Simulation summary

| crystal | space group | case | method | remark | result | experiment |
|---|---|---|---|---|---|---|
| monoclinic SnSi2Ge2 | Cm, monoclinic | - | GGA-PBEsol | - | cell volume per atom 23.6 Å³ per atom | - |
| cubic Sr8N4Se | F-43m, cubic | - | r2SCAN meta-GGA | doubtful | m_e* 1.15 m_0 | - |
| trigonal CsGeSbI6 | P312, trigonal | at a pressure of 2 GPa | HSE06 hybrid DFT | without LO-TO splitting | highest Γ-point phonon frequency 172 cm⁻¹ | - |
| tetragonal SrLaYAg | P4mm, tetragonal | - | GGA-PBEsol | - | room-temperature resistivity 76.3 μΩ cm | - |
| tetragonal trisodium phosphate | I-42m, tetragonal | - | HSE06 hybrid DFT | - | formation enthalpy -2.24 eV/atom | Na3PO4 (tetragonal, P-421c): formation enthalpy = -1917 kJ/mol (298 K) |
| WZnAl2 | I-4m2 | - | HISS | without LO-TO splitting | highest Γ-point phonon frequency 369 cm⁻¹ | - |
| tetragonal MgAl2Se4 | I-4, tetragonal | - | GGA-PBEsol | - | Debye temperature Θ_D from the average sound velocity 254.2 K | - |
| rhombohedral In4BAs5 | R3m, rhombohedral | - | DFT-LDA | - | density of states within about 0.2 eV of the Fermi energy 0.051 states/eV per atom | - |
| rhombohedral CaY2TiO6 | R3, rhombohedral | - | AM05 | doubtful | harmonic mean of the directional hole effective masses 2.363 m_0 | - |
| tetragonal HfNbO4 | I-4m2, tetragonal | - | WC | - | density of states within about 0.2 eV of the Fermi energy 0.842 states/eV per atom | - |
| orthorhombic Hf3TiCN3 | Pmmm, orthorhombic | - | PBEsol+SOC | - | density of states within about 0.2 eV of the Fermi energy 0.353 states/eV per atom | - |
| rhombohedral Lu3InS6 | R3, rhombohedral | lattice parameters set to Y3InS6 values | r2SCAN meta-GGA | without LO-TO splitting | highest Γ-point phonon frequency 315 cm⁻¹ | - |
| TaW | Fd-3m | - | PET-OMAD-S (machine-learned potential) | - | cell volume per atom 16.5 Å³ per atom | - |
| hexagonal Zr3Ti3CoSe2 | P-62m, hexagonal | - | LDA (VWN) | - | density of states within about 0.2 eV of the Fermi energy 0.786 states/eV per atom | - |
| monoclinic Cs2KInBr3Cl | Pm, monoclinic | - | HSE06 hybrid DFT | - | computed band gap 3.80 eV | - |
| tetragonal Zn2GaPN4 | I-4, tetragonal | under biaxial strain of +3% in the (001) plane | HSE06 hybrid DFT | - | lowest optical-branch frequency at the BZ center (negative for an imaginary mode) 173.9 cm⁻¹ | - |